First-principles data

Formula, Symmetry, System, Theory, Remark, Core-level Y 3d binding-energy shift (relative to Y on La's site at charge 0) [eV]
hexagonal La2O3, P-3m1, "N on O's site next to Y on La's site, charge -1, on the O site with 6 La at 2.73 Å, atom: Y with 6 O at 2.24 to 2.83 Å and 1 N at 2.60 Å, part of the defect", PBEsol ΔSCF on r2SCAN geometries, "such values missed their lab check, which had only other elements", -0.33